Computed values

Compound & Case & Theory & Remark & log10 of the equilibrium fractional coverage by the intact molecule at 250 °C, ignoring reactions \\
\hline
Si(100)-(2×1), with one H on each dimer atom, carrying the product of Si-H* + RuCpEt(CO)2 → Si-RuEt(CO)2* + CpH & H2 adsorbed, 10 Pa gas pressure, 1.18 nm² cell & transition-state theory on HSE06-D3(BJ)//r²SCAN+rVV10 & not checked against measurements; includes a rearrangement of the surface & -3.7 \\